First-principles data

| formula | symmetry | system | theory | remark | result |
|---|---|---|---|---|---|
| MgCd2Zn3O6 | P3m1, trigonal | Ag_Zn defect (site 2 of 3), 1 in 9 | DFT (PBE) | - | unit-cell edge length a 3.413 angstrom; c-axis lattice parameter 16.71 angstrom; average distance from the impurity site to the 4 nearest atoms 2.267 angstrom; atomic volume change ΔΩ/Ω0 1.644 % |
| NbMo2ReS8 | Pm | sheet, 1 layer | PET-MAD-S 1.6+D3(BJ) (machine-learned potential) | - | cleaving energy 0.5 J m-2 |
| Au2WS4 | P-42m, tetragonal | - | DFT (PBE) | - | harmonic average of the effective mass of holes over crystal directions 0.671 mₑ |
| Cd3SeTe2 | P3m1 | (11-20) surface, 9.2 Å film | DFT (PBE) | - | IP 5.4 eV |
| Sn3Ge3Si2 | Fmm2, orthorhombic | - | DFT (PBEsol) | - | calculated band-gap energy 0.0 eV |
| As4S3Se3 | Cm, monoclinic | - | DFT-LDA | doubtful | harmonic average of the effective mass of holes over crystal directions 0.622 mₑ |
| Sc4HfZrO10 | Amm2, orthorhombic | - | SevenNet-0 (machine-learned potential) | - | Debye characteristic temperature from elastic data 496.3 K |
| HfTaN2 | P-6m2 | O substituting for N, 1 in 18 | SevenNet-0 (machine-learned potential) | - | ΔE_sub -0.5 eV |
| calcium oxide | I4/mmm, tetragonal | neutral Vac_O defect, under +3% of biaxial strain in the (001) plane, 32-atom cell, O-rich | PBEsol+D3(BJ) | doubtful: it includes the strain energy of another functional's geometry | formation energy 6.7 eV |
| CoP2 | P21/c | (010) surface, 11.1 Å film | DFT (PBEsol) | - | EA 4.9 eV |
| In6As2PSb3 | P31m | - | PET-OMAD-S (machine-learned potential) | - | average volume per atom 31 Å^3/atom |
| AlCu | P-6m2 | Li substituting for Cu, 1 in 18 | DFT (PBEsol) | doubtful | D(E) averaged from about 0.4 eV below to about 0.4 eV above EF 0.231 states/eV per atom |
| Ge2SiN4 | P2_1/m, monoclinic | (0 1 0) surface, 4.6 Å film | DFT-LDA | doubtful: it includes the strain energy of another functional's geometry | surface energy σ 2.7 J m-2 |
| In5P2AsSb2 | R3m, rhombohedral | (11-20) surface, 4.4 Å film | DFT (PBEsol) | - | EA 3.7 eV |
| Hf3ZrS8 | P-3m1, trigonal | - | WC | - | average electron effective mass 0.54 mₑ |
| In4PSbAs2 | Pmm2 | - | DFT (PBEsol) | - | bulk elastic modulus 54 GPa |